Computed values

## Hf4Se [I-42d]
r²SCAN results
average Bader volume of Hf: 20.6 Å³
average Bader volume of Se: 23.3 Å³

## Ga₂Nb₂W [P4/mbm, no. 127]
r²SCAN results
Bader partial charge averaged over Nb sites: 0.95 e
Bader partial charge averaged over W sites: -0.24 e
Bader partial charge averaged over Ga sites: -0.83 e